HSE06 gives S substituting for O in Ba2FeNbO6 in Fm-3m (1 in 24) (remark: not the ground state) a calculated max. energy gap near E_F of 2.323 eV, a calculated E_LUMO − E_HOMO of 2.323 eV, a total magnetic moment per cell of 20 Bohr magnetons and a maximum site-projected spin moment of 4.115 Bohr magnetons.